Computed values

r2SCAN predicts that a Zn atom (bonded to 4 O and 1 H; to 4 O without the defect; 2.14 Å from the defect) at interstitial H (charge -1; as H on metal; nearest metals Ga at 1.7 Å, Zn at 1.8 Å, Zn at 2.1 Å, Zn at 3.3 Å and Ga at 3.7 Å) in low-density amorphous InGaZnO4 (5.53 g/cm³) (remark: such values missed their lab check; a learned potential made the glass; usually not the lowest form at this charge; includes a lasting rearrangement of the glass) has a QCC C_Q for Zn-67 of 15.5 MHz and an EFG asymmetry parameter η of 0.73.